{"compound": "BeBrCl", "space_group": "Ima2", "method": "PBEsol+D3", "E_form [eV per atom]": -1.36}